First-principles data

crystal  space group  case  method  average volume per atom [Å3/atom]
Zr2Pt2GaSb  I-42d, no. 122  under an applied pressure of 2 GPa  GGA-PBEsol  20.1